Sc3TaIr4 (I4/mmm) / DFT (r2SCAN) / states at Fermi level with spin-orbit coupling: 0.59 per eV per atom / cohesive energy with spin-orbit coupling: 6.56 eV/atom
Ag5Sn2 (C2/c) / DFT (r2SCAN) / states at Fermi level with spin-orbit coupling: 0.28 per eV per atom
InSb2Te4 (Cmcm) / r2SCAN+rVV10 / states at Fermi level with spin-orbit coupling: 0.40 per eV per atom
CaHf2P3 (P-3m1) / DFT (r2SCAN) / states at Fermi level with spin-orbit coupling: 0.24 per eV per atom / cohesive energy with spin-orbit coupling: 5.49 eV/atom
ScPd5Au2 (Pbam) / DFT (r2SCAN) / states at Fermi level with spin-orbit coupling: 0.28 per eV per atom
AgRhTe4 (P2/m) / r2SCAN+rVV10 / states at Fermi level with spin-orbit coupling: 0.36 per eV per atom
Mn3Ta2S8 (Pbam) / DFT (r2SCAN) / states at Fermi level with spin-orbit coupling: 0.21 per eV per atom / cohesive energy with spin-orbit coupling: 4.72 eV/atom
LaPd2SbAs (P4/nmm) / DFT (r2SCAN) / states at Fermi level with spin-orbit coupling: 0.32 per eV per atom
Ra2ScReO6 (Fm-3m) / DFT (r2SCAN) / states at Fermi level with spin-orbit coupling: 0.37 per eV per atom
MgAgAuZn2 (Cmcm) / DFT (r2SCAN) / states at Fermi level with spin-orbit coupling: 0.29 per eV per atom
YTiIr (P4/nmm) / DFT (r2SCAN) / states at Fermi level with spin-orbit coupling: 1.16 per eV per atom / cohesive energy with spin-orbit coupling: 5.83 eV/atom
U2Ni2In (P4/mbm) / DFT (r2SCAN) / states at Fermi level with spin-orbit coupling: 1.04 per eV per atom
CaSc5Pt6 (Cmmm) / DFT (r2SCAN) / states at Fermi level with spin-orbit coupling: 0.52 per eV per atom / cohesive energy with spin-orbit coupling: 5.63 eV/atom
Y2RhIr3Ga4 (P-4m2) / DFT (r2SCAN) / states at Fermi level with spin-orbit coupling: 0.45 per eV per atom
BaIr2BAs (I4mm) / DFT (r2SCAN) / states at Fermi level with spin-orbit coupling: 0.27 per eV per atom
La2Ir12P7 (P-6) / DFT (r2SCAN) / states at Fermi level with spin-orbit coupling: 0.49 per eV per atom / cohesive energy with spin-orbit coupling: 5.80 eV/atom
Sr3Pd3Sb (Cmcm) / DFT (r2SCAN) / states at Fermi level with spin-orbit coupling: 0.61 per eV per atom
Mg8Pt2Sn (C2/m) / DFT (r2SCAN) / states at Fermi level with spin-orbit coupling: 0.33 per eV per atom
SrCu4Sn2 (I4/mcm) / DFT (r2SCAN) / states at Fermi level with spin-orbit coupling: 0.29 per eV per atom
GdRuIrSi2 (I-4m2) / DFT (r2SCAN) / states at Fermi level with spin-orbit coupling: 0.32 per eV per atom
Ca2Au4ZnAl3 (P-4m2) / DFT (r2SCAN) / states at Fermi level with spin-orbit coupling: 0.47 per eV per atom
TaVRh6 (P4/mmm) / DFT (r2SCAN) / states at Fermi level with spin-orbit coupling: 0.47 per eV per atom / cohesive energy with spin-orbit coupling: 5.98 eV/atom
YNi2Tl (Pmma) / DFT (r2SCAN) / states at Fermi level with spin-orbit coupling: 0.69 per eV per atom
Rh6Ir2Cu (C2/m) / DFT (r2SCAN) / states at Fermi level with spin-orbit coupling: 1.16 per eV per atom / cohesive energy with spin-orbit coupling: 5.35 eV/atom
La8Sb3AsTe4 (R-3m) / r2SCAN+rVV10 / states at Fermi level with spin-orbit coupling: 0.42 per eV per atom
La2PtAu3Sn4 (P-4m2) / DFT (r2SCAN) / states at Fermi level with spin-orbit coupling: 0.47 per eV per atom
Ba5Au4Zn (P4/mmm) / DFT (r2SCAN) / states at Fermi level with spin-orbit coupling: 0.81 per eV per atom
AgAuZn (Imm2) / DFT (r2SCAN) / states at Fermi level with spin-orbit coupling: 0.25 per eV per atom
Fe2AuO (Ima2) / DFT (r2SCAN) / states at Fermi level with spin-orbit coupling: 0.33 per eV per atom
GdPtCrO6 (P-31c) / DFT (r2SCAN) / states at Fermi level with spin-orbit coupling: 0.40 per eV per atom
Sc2IrAgC (P4/mmm) / DFT (r2SCAN) / states at Fermi level with spin-orbit coupling: 0.19 per eV per atom
GeSb3Te6 (P21/m) / r2SCAN+rVV10 / states at Fermi level with spin-orbit coupling: 0.32 per eV per atom